Simulation summary

1. Sc5Pd4Si6 (Immm), r2SCAN structure, axes a < b < c: PBEsol + Boltzmann transport with a constant mean free path (remark: the same calculation in r2SCAN missed its lab check; so anisotropic that a polycrystal's value can lie far from the mean) 1/(e·abs(mean R_H)) at 295 K 1.72 ×10²² cm⁻³, Hall mobility per nanometre of carrier mean free path (T = 295 K) 1.01 cm²/(V s)
2. B2Ru (Pmmn), r2SCAN structure, axes a < c < b: LAK + Boltzmann transport with a constant mean free path (remark: the same calculation in r2SCAN missed its lab check) 1/(e·abs(mean R_H)) at 295 K 10.9 ×10²² cm⁻³, Hall mobility per nanometre of carrier mean free path (T = 295 K) 0.292 cm²/(V s)
3. AlOs (Pm-3m), r2SCAN structure: HSE06 + Boltzmann transport with a constant mean free path (remark: the same calculation in r2SCAN missed its lab check) 1/(e·abs(mean R_H)) at 295 K 4.59 ×10²² cm⁻³, Hall mobility per nanometre of carrier mean free path (T = 295 K) 2.41 cm²/(V s)
4. NbNiP2 (Pnma), r2SCAN structure, axes b < a < c: r2SCAN + SOC + Boltzmann transport with a constant mean free path (remark: the same calculation in r2SCAN missed its lab check) 1/(e·abs(mean R_H)) at 295 K 1.57 ×10²² cm⁻³, Hall mobility per nanometre of carrier mean free path (T = 295 K) 1.52 cm²/(V s)
5. Ca2Au2Pb (P4/mbm), r2SCAN structure: r2SCAN + SOC + Boltzmann transport with a constant mean free path (remark: the same calculation in r2SCAN missed its lab check; the mean Hall coefficient's sign depends on the scattering that is assumed) 1/(e·abs(mean R_H)) at 295 K 47.9 ×10²² cm⁻³, Hall mobility per nanometre of carrier mean free path (T = 295 K) 0.0708 cm²/(V s)
6. BW2 (I4/mcm), r2SCAN structure: PBEsol + Boltzmann transport with a constant mean free path (remark: the same calculation in r2SCAN missed its lab check; the lattice has imaginary phonons at 295 K in one or more functionals) 1/(e·abs(mean R_H)) at 295 K 5.45 ×10²² cm⁻³, Hall mobility per nanometre of carrier mean free path (T = 295 K) 1.44 cm²/(V s)
7. Al2Ca3Si2 (Immm), r2SCAN structure, axes a < b < c: HSE06 + Boltzmann transport with a constant mean free path (remark: the same calculation in r2SCAN missed its lab check; so anisotropic that a polycrystal's value can lie far from the mean) 1/(e·abs(mean R_H)) at 295 K 2.88 ×10²² cm⁻³, Hall mobility per nanometre of carrier mean free path (T = 295 K) 0.580 cm²/(V s)
8. Pt2Si2Y (P4/nmm), r2SCAN structure: PBEsol + Boltzmann transport with a constant mean free path (remark: the same calculation in r2SCAN missed its lab check) 1/(e·abs(mean R_H)) at 295 K 7.59 ×10²² cm⁻³, Hall mobility per nanometre of carrier mean free path (T = 295 K) 0.685 cm²/(V s)
9. Hf5Sn3 (P63/mcm), r2SCAN structure: r2SCAN + Boltzmann transport with a constant mean free path (remark: this method missed its lab check; the bands' parts of the mean Hall coefficient nearly cancel, so unequal scattering could change even its sign) 1/(e·abs(mean R_H)) at 295 K 6.06 ×10²² cm⁻³, Hall mobility per nanometre of carrier mean free path (T = 295 K) 0.383 cm²/(V s)
10. Al2Ge2Sr (P-3m1), r2SCAN structure: r2SCAN + SOC + Boltzmann transport with a constant mean free path (remark: the same calculation in r2SCAN missed its lab check; its Fermi surface is small, so slight doping could change this greatly; it has a gap, or nearly one, in some functional, so may be no metal; the mean Hall coefficient's sign depends on the scattering that is assumed; so anisotropic that a polycrystal's value can lie far from the mean) 1/(e·abs(mean R_H)) at 295 K 0.0731 ×10²² cm⁻³, Hall mobility per nanometre of carrier mean free path (T = 295 K) 3.34 cm²/(V s)
11. PtY2 (Pnma), r2SCAN structure, axes b < a < c: r2SCAN + Boltzmann transport with a constant mean free path (remark: this method missed its lab check; the bands' parts of the mean Hall coefficient nearly cancel, so unequal scattering could change even its sign; so anisotropic that a polycrystal's value can lie far from the mean) 1/(e·abs(mean R_H)) at 295 K 12.6 ×10²² cm⁻³, Hall mobility per nanometre of carrier mean free path (T = 295 K) 0.231 cm²/(V s)
12. HfNiSi (Pnma), r2SCAN structure, axes b < a < c: r2SCAN + Boltzmann transport with a constant mean free path (remark: this method missed its lab check; the bands' parts of the mean Hall coefficient nearly cancel, so unequal scattering could change even its sign) 1/(e·abs(mean R_H)) at 295 K 0.176 ×10²² cm⁻³, Hall mobility per nanometre of carrier mean free path (T = 295 K) 3.15 cm²/(V s)
13. Al4Pt13Y6 (Im-3m), r2SCAN structure: LAK + Boltzmann transport with a constant mean free path (remark: the same calculation in r2SCAN missed its lab check) 1/(e·abs(mean R_H)) at 295 K 1.40 ×10²² cm⁻³, Hall mobility per nanometre of carrier mean free path (T = 295 K) 1.53 cm²/(V s)
14. B2RuY (Pnma), r2SCAN structure, axes b < a < c: PBEsol + Boltzmann transport with a constant mean free path (remark: the same calculation in r2SCAN missed its lab check) 1/(e·abs(mean R_H)) at 295 K 1.84 ×10²² cm⁻³, Hall mobility per nanometre of carrier mean free path (T = 295 K) 1.66 cm²/(V s)
15. NbNiAs (Pnma), r2SCAN structure, axes b < a < c: r2SCAN + SOC + Boltzmann transport with a constant mean free path (remark: the same calculation in r2SCAN missed its lab check) 1/(e·abs(mean R_H)) at 295 K 0.368 ×10²² cm⁻³, Hall mobility per nanometre of carrier mean free path (T = 295 K) 3.41 cm²/(V s)
16. MnP-type GePd, r2SCAN structure, axes b < a < c: LAK + Boltzmann transport with a constant mean free path (remark: the same calculation in r2SCAN missed its lab check) 1/(e·abs(mean R_H)) at 295 K 5.12 ×10²² cm⁻³, Hall mobility per nanometre of carrier mean free path (T = 295 K) 0.811 cm²/(V s)
17. MoSi2-type PdTi2 (I4/mmm), r2SCAN structure: LAK + Boltzmann transport with a constant mean free path (remark: the same calculation in r2SCAN missed its lab check) 1/(e·abs(mean R_H)) at 295 K 16.2 ×10²² cm⁻³, Hall mobility per nanometre of carrier mean free path (T = 295 K) 0.345 cm²/(V s)
18. monoclinic CoGe, r2SCAN structure, axes b < c < a: r2SCAN + Boltzmann transport with a constant mean free path (remark: this method missed its lab check; so anisotropic that a polycrystal's value can lie far from the mean) 1/(e·abs(mean R_H)) at 295 K 11.4 ×10²² cm⁻³, Hall mobility per nanometre of carrier mean free path (T = 295 K) 0.454 cm²/(V s)
19. Ge2Ni2Sr (I4/mmm), r2SCAN structure: LAK + Boltzmann transport with a constant mean free path (remark: the same calculation in r2SCAN missed its lab check) 1/(e·abs(mean R_H)) at 295 K 24.7 ×10²² cm⁻³, Hall mobility per nanometre of carrier mean free path (T = 295 K) 0.242 cm²/(V s)
20. GeLuPt (Pnma), r2SCAN structure, axes b < a < c: r2SCAN + SOC + Boltzmann transport with a constant mean free path (remark: the same calculation in r2SCAN missed its lab check; so anisotropic that a polycrystal's value can lie far from the mean) 1/(e·abs(mean R_H)) at 295 K 2.61 ×10²² cm⁻³, Hall mobility per nanometre of carrier mean free path (T = 295 K) 1.29 cm²/(V s)
21. CsCl-type TlY (Pm-3m), r2SCAN structure: LAK + Boltzmann transport with a constant mean free path (remark: the same calculation in r2SCAN missed its lab check) 1/(e·abs(mean R_H)) at 295 K 3.28 ×10²² cm⁻³, Hall mobility per nanometre of carrier mean free path (T = 295 K) 0.941 cm²/(V s)
22. delta-H2Zr (Fm-3m), r2SCAN structure: r2SCAN + Boltzmann transport with a constant mean free path (remark: this method missed its lab check; the lattice has imaginary phonons at 295 K in one or more functionals) 1/(e·abs(mean R_H)) at 295 K 4.37 ×10²² cm⁻³, Hall mobility per nanometre of carrier mean free path (T = 295 K) 1.06 cm²/(V s)
23. Ba2N (R-3m), r2SCAN structure: PBEsol + Boltzmann transport with a constant mean free path (remark: the same calculation in r2SCAN missed its lab check; without dispersion, so weakly bound layers or chains may lie too far apart; so anisotropic that a polycrystal's value can lie far from the mean) 1/(e·abs(mean R_H)) at 295 K 0.871 ×10²² cm⁻³, Hall mobility per nanometre of carrier mean free path (T = 295 K) 2.15 cm²/(V s)
24. PtHg4 (Im-3m), r2SCAN structure: r2SCAN + Boltzmann transport with a constant mean free path (remark: this method missed its lab check) 1/(e·abs(mean R_H)) at 295 K 0.393 ×10²² cm⁻³, Hall mobility per nanometre of carrier mean free path (T = 295 K) 4.80 cm²/(V s)